Computed values

Q: What does PET-OMat-S (machine-learned potential) give for Bi2O2Se (I4/mmm) (+2.4% shear strain between [100] and [001])?
A: The energy relative to the unstrained cell is 0.305 meV/atom and the shear stress is 0.215 GPa.

Task: estimate the PET-MAD-S 1.6+D3(BJ) (machine-learned potential) result for AuRb2H5 (I4mm, No. 107) ((001) plane strained biaxially by +1.2%).
Answer: energy relative to the unstrained cell 0.328 meV/atom and mean in-plane stress, positive in tension 0.279 GPa